Computed values

Lu2Ta3ReRu8OsSn5 (P1) was studied in r2SCAN, where its V/N equals 16.4 Å³ per atom. BaNb2Co2As4 (P-6m2) was studied in r2SCAN, where its formation energy equals -0.60 eV per atom. ordered Mg0.25Zn0.75O (I-42m) was studied in AFQMC on cohesion (against r2SCAN), where its cohesive energy correction ΔE_coh from AFQMC equals -0.03 eV per atom. Within r2SCAN+rVV10, AlTiS3 (C2/m) is found to have a calculated E_gap of 0.07 eV. FeScGeSe5 (P-1) was studied in r2SCAN+rVV10, where its largest atomic magnetic moment equals 3.50 Bohr magnetons, its magnetization equals 0.00 T and its energy change from FM to the most stable non-FM ordering equals -101 meV per magnetic atom. TiMn2 (Cmcm) was studied in r2SCAN, where its largest atomic magnetic moment equals 2.81 Bohr magnetons, its magnetization equals 0.51 T and its abs((N_↑ − N_↓)/(N_↑ + N_↓)) at EF equals 10 %. LaHfFe2 (Pmm2) was studied in r2SCAN, where its formation energy equals 0.03 eV per atom. Within r2SCAN, AlRuO3 (P2/c) (remark: the magnetic order is undecided) is found to have a largest atomic magnetic moment of 0.19 Bohr magnetons, a magnetization of 0.00 T, an abs((N_↑ − N_↓)/(N_↑ + N_↓)) at EF of 0.00 % and an energy change from FM to the most stable non-FM ordering of -4 meV per magnetic atom. CaGeO2(O2) (P2/c) was studied in r2SCAN, where its magnetization M equals 0.00 μB/atom. Within r2SCAN, HfFeZn2 (R-3m) (remark: the magnetic order is undecided) is found to have a magnetization M of 0.10 μB/atom. Within r2SCAN, Sc11ZrCo7B16 (P6/mmm) is found to have a formation energy of -0.64 eV per atom. BiRuO4 (Pna21) was studied in r2SCAN, where its shear elastic modulus equals 65 GPa and its E equals 161 GPa. Within r2SCAN+rVV10, C3Sb4 (P321) is found to have a crystallographic density Dx of 5.78 g/cc, an energy relative to competing phases of 7 meV atom⁻¹, a cohesive energy of 4.89 eV per atom and a density of states at the Fermi level of 0.05 per eV per atom. Within r2SCAN, SmCrS3 (Pnma) is found to have a crystallographic density Dx of 5.29 g/cc and an energy relative to competing phases of 0 meV atom⁻¹. Within r2SCAN+U, CaFeRuO4 (P2_1/c) is found to have a V/N of 10.8 Å³ per atom. Within r2SCAN, MoB5 (Pmma) (no spin) is found to have a V/N of 8.2 Å³ per atom. Within GW (G0W0 from r2SCAN), Na10CaIn8TiS20 (P2) is found to have a calculated E_gap of 2.58 eV. Within r2SCAN, Si3N4 (I-42m) is found to have a crystallographic density Dx of 3.30 g/cc, an energy relative to competing phases of 183 meV atom⁻¹ and a cohesive energy of 5.84 eV per atom. As measured, Si3N4 (hexagonal) has a cohesive energy of 5.93 eV per atom (atomization energy from thermochemical data at 298 K). As measured, Si3N4 (phase not stated) has a density of 3.2 g/cm³. Bi2Sb2TeSe5 (001) (P-1) was studied in r2SCAN+rVV10, where its ionization potential (IP) equals 5.73 eV. Within r2SCAN+rVV10, CuMg3SbF5 (P2_1) is found to have a formation energy of -2.86 eV per atom. ZrTi5C6 (131) (C2/m) was studied in r2SCAN, where its work function equals 4.45 eV. K3Mg3Mn2Zn7P9 (Cm) was studied in r2SCAN, where its B0 equals 52 GPa. Cu3AsTe4 (Cm) was studied in r2SCAN+rVV10, where its calculated E_gap equals 0.00 eV. Within r2SCAN, CuSc2TaN4 (P21/c) is found to have a crystallographic density Dx of 6.75 g/cc, an energy relative to competing phases of 44 meV atom⁻¹ and a cohesive energy of 6.35 eV per atom. Within r2SCAN, Mg3RuO5 (Pmn2_1) is found to have a V/N of 9.8 Å³ per atom. Within r2SCAN, CaNb18O45 (C2/m) is found to have a magnetization M of 0.00 μB/atom. RbBaBi2MnFe3O10 (Pmm2) was studied in r2SCAN, where its calculated E_gap equals 0.66 eV. Within r2SCAN, NaCa2CuS3 (R3m) is found to have a shear elastic modulus of 24 GPa and an E of 61 GPa. Within r2SCAN+U, CaBiFeO4 (Pnma) is found to have a V/N of 15.2 Å³ per atom. Within PBEsol, Sc3HfIrPt3BiSb3 (R3m) is found to have a crystallographic density Dx of 10.87 g/cc and an energy relative to competing phases of 22 meV atom⁻¹. Within r2SCAN, LaScHfO5 (Fdd2) is found to have a magnetization M of 0.00 μB/atom. Pd2S (I4_1/a) was studied in r2SCAN+rVV10, where its V/N equals 15.5 Å³ per atom.